Computed values

Q: What does r2SCAN meta-GGA give for molybdenum-doped α-Ga2O3, R-3c, with Mo substituting for 1.56% of the Ga atoms (6.5×10²⁰ /cm³) (periodic array of neutral dopants, at the undoped r2SCAN lattice, no spin-orbit coupling) (remark: not checked against measurements)?
A: The calculated mean energy of the majority-spin Mo d level in the gap relative to the VBM is 2.75 eV, the calculated low-energy edge of the majority-spin molybdenum d level in the forbidden gap, referenced to the valence band top is 2.71 eV, the calculated E_top of the majority-spin Mo d gap level − E_VBM is 2.83 eV, the percent occupancy of the majority-spin Mo d level in the forbidden gap is 100 % and the Mo-projected weight of the spin-majority Mo d gap state is 79 %.

Task: estimate the LAK on r²SCAN geometries result for Zn2SnO4 (P4122) with Mo replacing 12.5% of the Sn atoms, i.e. 1.5×10²¹ Mo atoms per cm³ (periodic array of neutral dopants, at the undoped r2SCAN lattice, no spin-orbit coupling) (remark: not checked against measurements).
Answer: calculated mean energy of the majority-spin Mo d level in the gap relative to the VBM 1.66 eV, calculated low-energy edge of the majority-spin molybdenum d level in the forbidden gap, referenced to the valence band top 1.56 eV, calculated E_top of the majority-spin Mo d gap level − E_VBM 1.76 eV, percent occupancy of the majority-spin Mo d level in the forbidden gap 100 % and Mo-projected weight of the spin-majority Mo d gap state 72 %